Calculated properties

Q: What does r2SCAN+rVV10 give for MoO2Cl2 adsorbed on a full inhibitor layer of acetic acid (bound by AcOH + OH* → C2H3O2* + H2O; 0.7 per nm²) on methylated amorphous SiO2 with 2.8 Si-CH3/nm² and 1.4 OH/nm² (model of SiOCH) (surface cell area 1.45 nm²) (remark: one patch of a glass that a learned potential made; the slab may have a lower form)?
A: The closest Mo···O contact, Mo of the molecule to O of the surface is 2.77 Å, the Δz of the precursor's Mo from the undisturbed layer's top heavy atom, positive above it is 0.3 Å and the net charge of the adsorbed molecule by Bader charge analysis is -0.01 e.